DFT results

Cr2Tl4F2ICl5 [C2/m, no. 12]; hybrid DFT (HSE06) (remark: doubtful: it includes the strain energy of another functional's geometry); formation energy -1.44 eV per atom
CsMgP [P4/nmm]; DFT (r2SCAN) (remark: doubtful); hole mass (harmonic mean over directions) 0.917 m_e
Ni2ZrHf2Si3 [C2/m, no. 12], Ga_Si (next to 1 Hf, 3 Ni, 1 Si and 4 Zr), 16.7% Ga doping; DFT (r2SCAN); density of states within about 0.4 eV of the Fermi level 0.559 states/eV per atom
In4PAs2Sb [I-42m, no. 121], Ti_In, 1/16 substitution; r²SCAN+rVV10 (remark: doubtful: it includes the strain energy of another functional's geometry); substitution energy 0.19 eV
silver iodide (AgI) [P63mc, no. 186], neutral v_I (site 2 of 2), iodine-rich, 32 atoms/cell; rVV10; formation energy 2.82 eV
Co5NiB2 [C2]; hybrid DFT (HSE06); computed band gap 0.00 eV
CaBiBS4 [C2/m], sheet, 1 layer; r²SCAN+D3(BJ); cleavage energy 0.39 J/m²
AuTi2 (001) surface [I4/mmm, no. 139], slab thickness = 16.7 Å; vdW-DF-cx; work function 4.18 eV
full-Heusler PbPd2Sc (110) surface, slab thickness = 7.0 Å; DFT (LDA); density of states within about 0.2 eV of the Fermi level 0.522 states/eV per atom
BiPd4As3 (010) surface [Imm2, no. 44], slab thickness = 6.0 Å; r²SCAN+SOC; density of states within about 0.2 eV of the Fermi level 0.603 states/eV per atom
CuMoTiHf [P4mm, no. 99], neutral v_Hf, supercell size: 32 atoms; DFT (r2SCAN) (remark: doubtful: a label or description may not fit the structure that was computed); mean outward shift of the defect site's first shell of neighbours -0.015 Å
CaBi2HfO6 [R3]; hybrid DFT (HSE06); computed widest gap near the Fermi level 4.390 eV; computed gap between filled and empty levels 4.390 eV